CaLaAgZn in F-43m by r²SCAN -> colour CIELAB (L*) 80, colour CIELAB (a*) -11, colour CIELAB (b*) 14, colour CIELAB (C*) 18
Ti2GaAl3 in Cmmm by r²SCAN -> reflectance (450 nm) 47 %, reflectance (550 nm) 57 %, reflectance (633 nm) 55 %, reflectance (650 nm) 55 %
SmCuOTe in P4/nmm by r²SCAN -> volume 19.3 Å³/atom
Ni3CoTe8 in C2/m by r2SCAN+rVV10 -> electrons per atom (filled shells, Ni 3d) 8.8, band centre from the Fermi level (filled shells, Ni 3d) -2.60 eV, electrons per atom (filled shells, Co 3d) 8.0, band centre from the Fermi level (filled shells, Co 3d) -1.86 eV, electrons per atom (filled shells, Te 5s) 1.9, band centre from the Fermi level (filled shells, Te 5s) -11.78 eV
NaAgFeBr5 in C2/c by r2SCAN+U+rVV10 -> electron mass (along b) 6.6 m_e, electron mass (at 3° from a) 12 m_e, electron mass (at 3° from the normal to the ab plane) 17 m_e
Rb3LiOsO4 in C2/c by r²SCAN -> formation energy -1.54 eV/atom
Hf6C5N in C2/m by r²SCAN -> elastic constant (C46) 6.0 GPa
BaScIO6 in P312 by r²SCAN -> hole mass (in the ab plane) 8.0 m_e, hole mass (along c) 5.4 m_e
ErPdAl in Pnma by r²SCAN -> interband ε2 (3 eV) 8.6, interband ε2 (5 eV) 6.9
FeAmTeO6 in P-31c by r2SCAN+U -> electron effective mass 12.00 m_e
C8H18MnN16O6 in P-1 by r2SCAN+rVV10 -> mean Bader basin volume (Mn) 10.2 Å³, mean Bader basin volume (C) 8.5 Å³, mean Bader basin volume (O) 18.6 Å³, mean Bader basin volume (N) 13.1 Å³, mean Bader basin volume (H) 2.7 Å³
La2Cu5Ge3 in Ibam by r²SCAN -> unscreened plasma energy of free electrons 3.15 eV, least unscreened plasma energy over polarisations 3.07 eV, lowest plasmon 14.06 eV, plasmonic quality −ε1/ε2 at 633 nm 0.18, sunlight absorbed by an opaque piece 42 %, daylight through a 10 nm film 37 %